Computed values

compound, space group, case, functional, remark, result
RbZnP, P63/mmc, on the lattice of KZnP, DFT-r2SCAN, -, calculated smallest direct gap 1.546 eV
Mg2Pd3Sb, P-3m1, biaxially strained by +1.2% in the (0001) plane, AM05+SOC, -, D(E) averaged from about 0.2 eV below to about 0.2 eV above EF 0.353 states/eV per atom
LiLu2NbO6, R3, in the LiSc2NbO6 lattice, DFT-HSE06, -, calculated VBM–CBM gap 5.51 eV
LaAlTa2O8, P2/m, -, DFT-HSE06, -, crystal density 7.402 g/cm^3; average nearest-neighbor distance 1.977 angstrom; a-axis length 4.709 angstrom; cell parameter along the b axis 3.142 angstrom; c-axis length 9.945 angstrom; lattice angle β of the conventional cell 90.49 °
Cd3HgTe4, P-43m, -, DFT-HSE06, -, average volume per atom 35.4 Å³ per atom
CsAgSe, P63/mmc, -, BEEF-vdW, -, directionally averaged hole effective mass (harmonic mean) 0.133 m_0
Al4Se3SCl4, P3m1, -, r²SCAN+D3(BJ), -, maximum phonon frequency at Γ (simulation cell) 575.7 cm⁻¹; mixing energy relative to AlSCl and AlSeCl in the P3m1 structure 2.015 meV atom⁻¹
Cu7Co, Fm-3m, -, DFT-r2SCAN, not the ground state, lowest q = 0 optical phonon frequency ν_opt (minus sign if imaginary) 118.0 cm⁻¹
TiIrAgGa, F-43m, -, DFT-PBEsol, -, average volume per atom 15.0 Å³ per atom
Fe4Si3Ge, Im-3m, -, DFT-HSE06, doubtful, D(E) averaged from about 0.4 eV below to about 0.4 eV above EF 0.071 states/eV per atom
MgV2F6, C2/m, -, HSE06+D3(BJ), not the ground state, maximum spin magnetic moment on a single atom 2.437 Bohr magnetons
RbLiTeF6, P312, -, DFT-r2SCAN, -, "lowest q = 0 optical phonon frequency ν_opt (minus sign if imaginary) -126.8 cm⁻¹; ⟨ε∞⟩ 2.157; n_avg (long-wavelength limit, mean over directions) 1.469; ne − no -0.044"
GaAlSeS, P3m1, -1% biaxial strain in the (0001) plane, HSE06+D3(BJ), -, calculated smallest direct gap 2.996 eV
Ga2Te3, I41md, biaxially strained by -0.75% in the (001) plane, DFT (LDA), -, average volume per atom 32.5 Å³ per atom
Hf2PdAl3, R-3m, -, DFT-PBEsol, -, D(E) averaged from about 0.2 eV below to about 0.2 eV above EF 0.871 states/eV per atom; GH 86.35 GPa; E_VRH 215.3 GPa; elastic constant C11 254.8 GPa; elastic constant C12 71.68 GPa; elastic constant C13 87.43 GPa
Ta3Ti2CN4, P-6m2, on the lattice of Ta3V2CN4, DFT (LDA), -, total magnetic moment per atom 0.00 μB per atom
FeRh2In, P4/mmm, under an applied pressure of 6 GPa, DFT-HSE06, -, calculated VBM–CBM gap 0.00 eV
ZnCrO4, P2/c, -, EV93, -, directionally averaged hole effective mass (harmonic mean) 1.241 m_0
MoRh2Al, P4/mmm, -, DFT-r2SCAN, without LO-TO splitting, ω_max(Γ) 350 cm⁻¹
Mg4ZnS2Se3, Imm2, "+1.5% biaxial strain in the (001) plane, other dimensions held", DFT-r2SCAN, -, average nearest-neighbor distance 2.475 angstrom; shortest Se–neighbor distance in the first coordination shell 2.504 angstrom; longest Se bond length in the first coordination shell 2.599 angstrom
NbWS4, Amm2, -, AM05, -, calculated VBM–CBM gap 0.00 eV
Ba3Hf2SnO9, P-3m1, -, PET-OMAD-S (machine-learned potential), -, GH 96.55 GPa; E_VRH 240.6 GPa; elastic constant C11 283.9 GPa; elastic constant C12 92.22 GPa; elastic constant C13 97.61 GPa; elastic constant C33 278.2 GPa
BaPtSnGe2, Fmm2, -, DFT-r2SCAN, -, a-axis length 6.672 angstrom; cell parameter along the b axis 6.702 angstrom; c-axis length 10.52 angstrom; crystal density 8.422 g/cm^3; average nearest-neighbor distance 2.772 angstrom; Sn–neighbour distance averaged over the 5 closest atoms 2.824 angstrom
Sr4SnS5, R-3m, -, DFT-PBEsol, -, "lowest q = 0 optical phonon frequency ν_opt (minus sign if imaginary) 38.96 cm⁻¹; ⟨ε∞⟩ 6.054; n_avg (long-wavelength limit, mean over directions) 2.461"
ZrVBr6, P-31m, -, rVV10, doubtful, directionally averaged hole effective mass (harmonic mean) 8.710 m_0
Sn3Si5, R3m, -, rev-vdW-DF2, -, D(E) averaged from about 0.2 eV below to about 0.2 eV above EF 0.030 states/eV per atom; GH 40.06 GPa; E_VRH 98.30 GPa; elastic constant C11 117.1 GPa; elastic constant C12 33.40 GPa; elastic constant C13 27.31 GPa
MgZn3S2Se2, Pm, -, MGGAC, -, calculated VBM–CBM gap 3.08 eV
Ca2Y2AgAuTe6, Amm2, biaxially strained by -2% in the (001) plane, DFT-r2SCAN, -, average volume per atom 29.0 Å³ per atom
Lu2SnSe, R-3m, -, PET-OMat-S (machine-learned potential), -, bulk modulus B 63 GPa
UNI, P4/nmm, -, HSE06+D3(BJ), -, maximum spin magnetic moment on a single atom 1.586 Bohr magnetons
B3N2P, I-4m2, uniaxially strained by +4.5% along [100], DFT-PBEsol, -, lowest q = 0 optical phonon frequency ν_opt (minus sign if imaginary) 338.4 cm⁻¹; average lattice thermal conductivity at 300 K 121.4 W m-1 K-1; basal-plane (⊥ c) lattice thermal conductivity at T = 300 K 140.1 W m-1 K-1; lattice thermal conductivity (κxx + κyy + κzz)/3 at 300 K with one isotope per element 130.8 W m-1 K-1
HfTiNbAu, P4mm, -, DFT-r2SCAN, -, E_f -0.28 eV per atom